Calculated properties

titania (space group P4₂/mnm) (rutile structure, shear on the (010) plane in the [001] direction, remaining stresses relaxed to zero) was studied in r2SCAN (remark: not checked against measurements; approximate; only a few wavevectors were tested), where its soft-phonon-limited theoretical strength (true stress) equals 2.95 GPa and its engineering shear strain γ at first instability equals 2.3 %.

Within PBEsol, cobalt (space group Fm3̄m) (under (111)[112̄] shear, all other stress components relaxed) (remark: not checked against measurements; approximate; only a few wavevectors were tested) is found to have a soft-phonon-limited theoretical strength (true stress) of 5.20 GPa and an engineering shear strain γ at first instability of 9.0 %.

scandium trialuminide (space group Pm3̄m) (L12 structure, P = 4 GPa held constant, [111] uniaxial tension, other stresses relaxed, stress and strain zeroed at the hydrostatic state) was studied in r2SCAN (remark: not checked against measurements; approximate; only a few wavevectors were tested), where its soft-phonon-limited theoretical strength (true stress) equals 20.0 GPa and its relative elongation ΔL/L_0 at the first loss of stability equals 17.0 %.

Within r2SCAN, platinum dialuminide (space group Fm3̄m) (C1 fluorite lattice, fully relaxed shear along [110] on the (001) plane) (remark: not checked against measurements; approximate; only a few wavevectors were tested) is found to have a soft-phonon-limited theoretical strength (true stress) of 4.99 GPa and an engineering shear strain γ at first instability of 10.3 %.